First-principles data

Crystal, Case, Functional, Remark, Fragmentation energy at 0 K [eV]
gas-phase dissociation Rh(acac)(C2H4)2⁻ → Rh(acac)(C2H4)⁻ + C2H4, acac: acetylacetonato, ωB97M-V//ωB97X-D3(BJ), not checked against measurements, 0.93